DFT results

r²SCAN+rVV10 run on CaSc₄Zn₅ [P4/mmm], (110) facet, slab thickness = 9.5 Å finished: DOS within ~0.2 eV of E_F = 0.894 states/eV per atom
HSE run on C₂SeSnV₄ [P-6m2] finished: DOS within ~0.4 eV of E_F = 0.354 states/eV per atom
GGA-PBEsol run on InMg₇ [P-6m2] finished: incompressibility = 39 GPa
r²SCAN run on Ag₄AsSb₃Se₄ [Pm] finished: DOS within ~0.4 eV of E_F = 0.084 states/eV per atom, ΔE_mix vs. Pnma AgSbSe and Pnma AgAsSe = -0.870 meV per atom
PET-OMat-S (machine-learned potential) run on GaY₄Zn₃ [R-3m] finished: mean atomic volume = 23 Å^3/atom
DFT-LDA run on Co₂Cu₃Ni [P3m1], iron substitutional on copper (site 1 of 6), x_Fe = 16.7% (remark: doubtful: the cells may be in different spin or electronic states, so their differences needn't come from the stated change) finished: spin polarization around the Fermi energy = -45.53 %, net spin magnetisation per cell = 8.884 μB
GGA-PBEsol run on LaCoIrGe2 [I-4m2], (100) surface, 4.1 Å film finished: WF = 4.0 eV
HSE run on CaSe₃Sn₂ [C2/m], (010) facet, slab thickness = 12.7 Å finished: electron affinity (EA) = 4.2 eV
PBEsol+D3(BJ) run on Na6TeSeH2 [Fm-3m] finished: theoretical energy band gap = 2.9 eV
r²SCAN+rVV10 run on CrInO₃ [R-3], neutral interstitial hydrogen, 40-atom cell, chemical potentials of the pure elements finished: defect formation energy = 1.9 eV
HSE run on MgPt₂SnSr [I-4m2], (100) facet, slab thickness = 8.7 Å finished: WF = 3.6 eV
r²SCAN run on AlB2-type B₂Ta, selenium substitutional on boron, sublattice concentration 1/16 finished: substitution energy = 8.1 eV
DFT-LDA run on Cs2BiF6 [P-3m1], (10-10) surface, 16.8 Å film (remark: doubtful: it includes the strain energy of another functional's geometry) finished: γ_surf = 0.2 J/m²
PET-MAD-S 1.6 (machine-learned potential) run on Rb3LuF6 [C2/m] finished: Hill-averaged shear modulus G_H = 9.44 GPa, VRH Young's modulus = 25.92 GPa, Hill-averaged Poisson ratio = 0.372, longitudinal sound velocity v_l (polycrystalline) = 3.213 km/s, transverse sound velocity v_t of the polycrystalline aggregate = 1.450 km/s, θ_D from the mean sound velocity = 178.9 K
HSE run on AuSbSe₃Sr [P2₁/m], (010) facet, slab thickness = 6.0 Å finished: theoretical energy band gap = 1.4 eV
N12 run on AgAu₈Pd₂, thin (110)-oriented layer, thickness: approx. 8 Å, indexing: ordered cell finished: WF = 4.7 eV